First-principles data

According to HSE06 hybrid DFT, Ni substituting for Si (site 5 of 5) in SiC (space group P3m1) (1 in 35) (remark: doubtful: it includes the strain energy of another functional's geometry) has an energy of substitution of 4.70 eV.

At the HSE06+D3 level, a two-dimensional structure of Bi2SSeI2 (space group Pm) (thickness 1 layer) (remark: doubtful) shows an ionization potential (IP) of 6.60 eV.

At the r2SCAN meta-GGA level, a (100)-oriented Rh2Ge surface (space group Pnma) (8.1 Å slab) shows a surface energy σ of 1.87 J m-2.

At the r2SCAN meta-GGA level, a (001)-oriented high-pressure orthorhombic FeP4 surface (10.9 Å slab) shows a WF of 5.39 eV.